Calculated properties

Task: estimate the GGA-PBE result for the delafossite AuAlO2(11-20) surface [R-3m] (thickness t = 7.2 Å) (remark: doubtful: it includes the strain energy of another functional's geometry).
Answer: specific surface energy 1.44 J m-2

Task: estimate the r²SCAN result for a nanosheet of HfZrVTe6 [Cm] (thickness 1 layer).
Answer: magnetization M 0.20 Bohr magnetons per atom

Q: What does revPBE give for the beta-Sn(100) surface (thickness t = 14.8 Å)?
A: The N(E) within ~0.2 eV of EF is 0.534 states/eV per atom.

Q: What does r2SCAN+D3(BJ)-ATM give for a neutral C interstitial (C_i) in Zr3CN [R-3] (30-atom supercell, referenced to the pure elements)?
A: The E_form is -1.75 eV.

Task: estimate the GGA-PBEsol result for ScInGeSiO7 [P1].
Answer: average bond length from Sc to its 6 closest atoms 2.116 Å

Q: What does GGA-PBE give for CdMgS2 [P3m1]?
A: The calculated widest gap in the density of states around EF is 1.919 eV and the calculated electronic gap between occupied and empty levels is 1.919 eV.

Q: What does GGA-PBEsol give for the In2AlSb2As(010) surface [Imm2] (thickness t = 6.6 Å)?
A: The EA is 4.60 eV.

Q: What does SevenNet-0 (machine-learned potential) give for Cl substituting for Se in ZrSSe [P-6m2] (1 in 8) (remark: doubtful: it includes the strain energy of another functional's geometry)?
A: The ΔE_sub is -0.86 eV.